Computed values

We ran PBE0-D3(BJ) on the gas-phase reaction AlCpCl2 → AlCpCl + Cl (remark: not checked against measurements) and found that its enthalpy of bond dissociation at 298 K is 462.0 kJ/mol and its molar reaction entropy Δ_rS_m at 298 K and 1 bar is 136 J/(mol K).